DFT results

According to LDA on r2SCAN+rVV10 geometries, the TiN/o-Hf0.5Zr0.5O2/TiN stack in short circuit ((001)-oriented Pca2_1 film, Ti-terminated (111) electrodes) (8 cation layers thick, ordered alloy, rock-salt TiN strained to match the film, abrupt interfaces, single domain, polarization referenced to cubic fluorite, 1/2 extra F per outermost cation at the top interface, polarization pointing away from that interface) (remark: not checked against measurements) has an out-of-plane electric field in the film (negative if it opposes the polarization) of 0.0 MV/cm.

According to PBEsol on r2SCAN+rVV10 geometries, a short-circuited Pt(001)/PbTiO3(001)/Pt(001) capacitor with a tetragonal P4mm film (17 cation planes thick, ending in PbO, fcc Pt strained to fit the film, abrupt single-domain model) (remark: not checked against measurements) has an out-of-plane electric field in the film (negative if it opposes the polarization) of -1.1 MV/cm.

At the RPBE on r2SCAN+rVV10 geometries level, the TiN/o-HfO2/TiN stack in short circuit ((001)-oriented Pca2_1 film, Ti-terminated (111) electrodes) (abrupt monodomain MFM stack, ferroelectric of 8 cation layers, rs-TiN strained to its lattice, P with respect to cubic fluorite) (remark: not checked against measurements) shows an out-of-plane electric field in the film (negative if it opposes the polarization) of 0.0 MV/cm.

According to r2SCAN+rVV10, a shorted capacitor of tetragonal (P4mm) KNbO3 (001) between LaO-ended LaNiO3(001) electrodes (17 cation planes thick, ending in NbO2, cubic perovskite LaNiO3 strained to fit the film, abrupt single-domain model) (remark: not checked against measurements; sensitive to the k-mesh; carriers spilled into the film in r2SCAN+rVV10, so barriers and fields reflect a pinned band edge, not the interface; rough, as the potential in the film isn't linear) has an out-of-plane electric field in the film (negative if it opposes the polarization) of -0.1 MV/cm.

At the TASK on r2SCAN+rVV10 geometries level, a shorted capacitor of monoclinic (P21/c) Hf0.5Zr0.5O2 (001) between Si-ended CoSi2(001) electrodes (8 cation planes thick, ordered alloy, clamped to the polar phase's lattice, twofold axis a along the polar phase's long axis, fluorite-type CoSi2 strained to fit the film, abrupt single-domain model) (remark: not checked against measurements; the electrode is strained by up to 5.1%) shows an out-of-plane electric field in the film (magnitude) of 0.0 MV/cm.

At the LDA on r2SCAN+rVV10 geometries level, the TaC/o-Hf0.5Zr0.5O2/TaC stack in short circuit ((001)-oriented Pca2_1 film, C-terminated (111) electrodes) (8 cation planes thick, ordered alloy, rock-salt TaC strained to fit the film, single domain, polarization counted from cubic fluorite) (remark: not checked against measurements; an electrode reconstructed; an interface reacted) shows an out-of-plane electric field in the film (negative if it opposes the polarization) of 1.0 MV/cm.

According to PBEsol on r2SCAN+rVV10 geometries, a short-circuited Al(001)/BaTiO3(001)/Al(001) capacitor with a tetragonal P4mm film (16 cation planes thick, ending in TiO2 below and BaO above, fcc Al strained to fit the film, abrupt single-domain model, polarized away from the top interface) (remark: not checked against measurements; an electrode reconstructed; carriers spilled into the film in r2SCAN+rVV10, so barriers and fields reflect a pinned band edge, not the interface) has an out-of-plane electric field in the film (negative if it opposes the polarization) of 1.0 MV/cm.

At the TASK on r2SCAN+rVV10 geometries level, a shorted capacitor of polar (Pca21) Hf0.5Zr0.5O2 (001) on Ti-ended TiN(111) and under W(110) (8 cation planes thick, ordered alloy, rock-salt TiN and bcc W strained to fit the film, abrupt single-domain model, polarization counted from cubic fluorite, polarized toward the top interface) (remark: not checked against measurements) shows an out-of-plane electric field in the film (negative if it opposes the polarization) of 4.9 MV/cm.

At the PBEsol on r2SCAN+rVV10 geometries level, a shorted ZrO2-based FeCAP (Pca21 phase, (111) orientation) with CoSi2(111) electrodes terminated by silicon (6-cation-layer film, CaF2-type CoSi2 electrodes strained to the film's lattice, monodomain, sharp interfaces, polarization referenced to the cubic fluorite phase) (remark: not checked against measurements) shows an out-of-plane electric field in the film (negative if it opposes the polarization) of 0.7 MV/cm.

At the RPBE on r2SCAN+rVV10 geometries level, a shorted capacitor of wurtzite Al0.67Sc0.33N (0001) between Pt(111) electrodes (8 cation planes thick, ordered alloy with zigzag chains of the rarer cation, at -1% biaxial strain, fcc Pt strained to fit the film, abrupt single-domain model) (remark: not checked against measurements) shows an out-of-plane electric field in the film (negative if it opposes the polarization) of 1.9 MV/cm.

At the r2SCAN+rVV10 level, a (001)-oriented ferroelectric PbTiO3 film (P4mm) sandwiched between short-circuited iridium-terminated IrAl(001) electrodes (16 cation planes thick, ending in TiO2 below and PbO above, CsCl-type IrAl strained to fit the film, abrupt single-domain model, polarized away from the top interface) (remark: not checked against measurements; the electrode is strained by up to 8.3%; carriers spilled into the film in r2SCAN+rVV10, so barriers and fields reflect a pinned band edge, not the interface) shows an out-of-plane electric field in the film (negative if it opposes the polarization) of -2.9 MV/cm.

According to RPBE on r2SCAN+rVV10 geometries, a short-circuited Ru(0001)/Hf0.5Zr0.5O2(111)/Ru(0001) capacitor with a polar Pca2_1 film (6 cation planes thick, ordered alloy, hcp Ru strained to fit the film, abrupt single-domain model, polarization counted from cubic fluorite, with Al in place of all the outermost cations and 1/2 O removed for each outermost cation at its top interface, polarized away from the top interface) (remark: not checked against measurements) has an out-of-plane electric field in the film (negative if it opposes the polarization) of 0.2 MV/cm.

According to PBEsol on r2SCAN+rVV10 geometries, the VN/o-Hf0.5Zr0.5O2/VN stack in short circuit ((001)-oriented Pca2_1 film, N-terminated (111) electrodes) (8 cation layers, ordered alloy, rock-salt VN strained to match the film, abrupt interfaces, single domain, polarization referenced to cubic fluorite) (remark: not checked against measurements; an electrode reconstructed; sensitive to spin) has an out-of-plane electric field in the film (negative if it opposes the polarization) of 5.5 MV/cm.

According to TASK on r2SCAN+rVV10 geometries, a short-circuited W(110)/Hf0.5Zr0.5O2(001)/W(110) capacitor with a polar Pca2_1 film (monodomain ferroelectric 6 cation layers thick, bcc W strained to be commensurate with it, ordered cation sublattice, sharp interfaces, zero of polarization at cubic fluorite) (remark: not checked against measurements; the film is so thin that its interfaces distort its middle) has an out-of-plane electric field in the film (negative if it opposes the polarization) of 2.3 MV/cm.

At the RPBE on r2SCAN+rVV10 geometries level, a short-circuited MoN(0001)/GaN(0001)/MoN(0001) capacitor with a wurtzite film and Mo-terminated electrodes (8 cation planes thick, NiAs-type MoN strained to fit the film, single domain) (remark: not checked against measurements; an interface reacted; carriers spilled into the film in r2SCAN+rVV10, so barriers and fields reflect a pinned band edge, not the interface) shows an out-of-plane electric field in the film (negative if it opposes the polarization) of 3.0 MV/cm.

According to LDA on r2SCAN+rVV10 geometries, a (001)-oriented ferroelectric KNbO3 film (P4mm) sandwiched between short-circuited rhodium-terminated RhAl(001) electrodes (thickness 17 cation planes, terminated by NbO2, RhAl in the CsCl structure strained to match the ferroelectric, abrupt junctions, single-domain state) (remark: not checked against measurements; the electrode is strained by up to 5.6%; sensitive to the k-mesh; carriers spilled into the film in r2SCAN+rVV10, so barriers and fields reflect a pinned band edge, not the interface) has an out-of-plane electric field in the film (negative if it opposes the polarization) of -1.0 MV/cm.